Simulation summary

Crystal  Symmetry  Theory  Result
NiPtTi2Ge2  R3m  DFT-r2SCAN  hole mass (harmonic mean over directions) 0.925 m_e
CuBS2  I-42d  DFT-r2SCAN  shear modulus (Hill average) 69.18 GPa; Young's modulus (Hill average) 174.7 GPa; elastic constant C11 187.9 GPa; elastic constant C12 87.97 GPa; elastic constant C13 93.33 GPa; elastic constant C33 179.1 GPa